Computed values

At the PET-OMAD-S (machine-learned potential) level, Ba2SrMg2P4 in C2/m shows a min. optical phonon freq. at Γ (imag. as negative) of 76.39 cm^-1.

According to PBEsol, monoclinic Mg₂TiO₄ in C2/m has a calculated electronic band gap of 2.70 eV.

According to RS-DDH, tetragonal Zn₂AsBr in I-42d has a calculated minimum direct band gap of 2.348 eV.

At the PBEsol level, tetragonal ZnHfN₂ in I4₁/amd shows an electron band mass of 0.39 m₀.